r²SCAN gives a neutral oxygen-site vacancy in Ag₂W₂O₇ (No. 2) (under oxygen-rich conditions) an E_f of 4.48 eV.
r²SCAN predicts that a neutral oxygen-site vacancy in Sr₃LaNb₃O₁₂ (No. 146) (under oxygen-rich conditions) has an E_f of 6.07 eV.